Q: What does r²SCAN give for ordered Ga0.625Al0.375As (R3m, no. 160) (R3m ordering, 12% unlike pairs)?
A: The energy relative to the R3m ordering with 38% unlike pairs is -1.427 meV atom⁻¹.

Task: estimate the HSE06 result for ordered In0.375Ga0.625As (R3m, no. 160) (R3m ordering, 25% unlike pairs) (remark: doubtful: it includes the strain energy of another functional's geometry).
Answer: energy relative to the R3m ordering with 38% unlike pairs -0.485 meV atom⁻¹